ClCs$_{6}$F$_{3}$H$_{2}$ in Cm by DFT-r2SCAN => electron effective mass m* 0.55 m0
2H-NbS2 in P63/mmc, started as trigonal prismatic (2H) by optPBE-vdW => cell volume per atom 20.4 Å³ per atom